Simulation summary

Cu3AsO4 (I-42m, no. 121) by r2SCAN → total magnetic moment per atom 0.00 μB/atom
Ac4AgGeP3 (R3m, no. 160) by r2SCAN+rVV10 → total magnetic moment per atom 0.00 μB/atom